DFT results

LiNaCl2 (No. 122)
functional: PBEsol
total (electronic + ionic) dielectric constant: 4.3

WNbC2 (No. 25)
functional: HSE06
formation energy per atom: -0.18 eV/atom

Ba2SrAs2 (No. 164)
functional: SOGGA
calculated electronic band gap: 0.19 eV

Lu3InS (Pm-3m)
functional: LAK
mean atomic volume: 25.6 A^3/atom